r2SCAN meta-GGA gives Si substituting for Cu at the (112)[1-10] symmetric tilt grain boundary in θ-CuAl2 (one solute atom per 0.83 nm²) (remark: not checked against measurements) a ΔE_seg for the lowest-energy segregation site, bulk CuAl₂ substitutional reference (negative = attractive) of 0.20 eV.